Simulation summary

With PET-OMat-S (machine-learned potential), we obtain for Co₄ZnAl₃ [P4/mmm] a heat of formation of -0.46 eV/atom.

With HSE06, we obtain for Au₂InAsSe₄ [I4̄] a heat of formation of -0.10 eV/atom.

With SCAN+rVV10, we obtain for YbScRh₂Te₂ [P4̄m2] a heat of formation of -1.17 eV/atom.

With PET-MAD-S 1.6 (machine-learned potential), we obtain for Nb₄RhCu [Cmmm] a heat of formation of -0.10 eV/atom.

With RPA@r2SCAN, we obtain for manganese diboride [R3̄m] a heat of formation of -0.26 eV/atom. In the lab, MnB2 (hexagonal, P6/mmm) shows a formation enthalpy of -0.325 eV/atom (298.15 K).

Calculations on Tl₂BaCd₂Se₄ [C2/m] with WC (remark: doubtful: it includes the strain energy of another functional's geometry) yield a heat of formation of -0.75 eV/atom.

Calculations on Pd10CdGaAs2 [Pmmm] with PBEsol yield a heat of formation of -0.45 eV/atom.

With HSE06, we obtain for yttrium monocarbide [F4̄3m] a heat of formation of 0.59 eV/atom.

With PBEsol, we obtain for CoPtAl₂ [P1] a heat of formation of -0.72 eV/atom.

Calculations on Ir₄MgZnAl₂ [I4/mmm] with LDA (remark: doubtful: it includes the strain energy of another functional's geometry) yield a heat of formation of -0.60 eV/atom.

Calculations on B₄NPSb₂ [R3m] with r²SCAN yield a heat of formation of 0.43 eV/atom.

Calculations on copper zinc germanium sulfide [Aem2] with PET-MAD-S 1.6 (machine-learned potential) yield a heat of formation of -0.59 eV/atom.

With WC, we obtain for Al₂SSe₂ [Immm] a heat of formation of -0.91 eV/atom.

Calculations on MnFe₆ [C2/m] with HSE06 (remark: not the ground state; doubtful: it relaxed to a cell whose proportions differ from the given one's by over 8%) yield a heat of formation of 0.08 eV/atom.

Calculations on YSc₂InC [P4/mmm] with r2SCAN-L yield a heat of formation of -0.71 eV/atom.

With r²SCAN, we obtain for Nb₃Mo₂Ru [Cmmm] a heat of formation of -0.24 eV/atom.